Simulation summary

optB88-vdW//r2SCAN+rVV10 predicts that the reaction CoCp2 → Co(C5H5)* + C5H5* (CoCp2 = bis(cyclopentadienyl)cobalt) at a full inhibitor layer of aniline (bound by aniline → C6H6N* + ½ H2; 5.4 per nm²), less one molecule per cell, on pristine Cu(111) (1.48 nm² supercell) (remark: not checked against measurements; a surface atom is drawn up, over an unknown barrier; from a constrained structure, not a true saddle) has an energy of the transition state with respect to the separated reactants of 3.05 eV, a reaction barrier from the adsorbed state of 4.01 eV and a change in transition-state energy due to the inhibitor (inhibited − uninhibited, most favorable site on each) of 2.43 eV.
RPBE on rescaled r2SCAN geometries predicts that a freestanding 0.47-nm-diameter nanowire oriented along the [10-10] direction of Ru in P6_3/mmc, No. 194 (6-atom repeat unit) (remark: not checked against measurements) has an energy per atom relative to the bulk crystal at 0 K of 2.107 eV atom⁻¹ and an excess energy normalized by the nominal surface area at 0 K of 2.87 J m⁻².
LAK on r2SCAN geometries gives an O atom (bonded to 2 Ga and 1 Zn; 2.41 Å from the defect) at interstitial H (charge -1; as H on metal; nearest metals Ga at 1.8 Å, In at 2.0 Å, Zn at 2.3 Å, Ga at 2.9 Å and In at 3.2 Å) in amorphous InGaZnO4 (remark: such values missed their lab check; a learned potential made the glass; usually not the lowest form at this charge; includes a lasting rearrangement of the glass) a NQCC C_Q for ¹⁷O of 5.52 MHz.
r2SCAN on r2SCAN+rVV10 geometries predicts that yttrium replacing zirconium paired with a vacancy of oxygen at the 180-degree domain wall on (100) in polar orthorhombic (Pca21) ZrO2 (with the tetragonal pattern reversed and the polar layers in register, charge +1, defect at (0, 0, 0) and (-0.25, -0.25, 0.25) of the non-polar parent's cell, 3-fold O site, one defect per 51 Å² of wall, wall moving with oxygen crossing the cation plane) (remark: not checked against measurements) has a total barrier to moving the same area of domain wall with no defect present of 0.071 eV.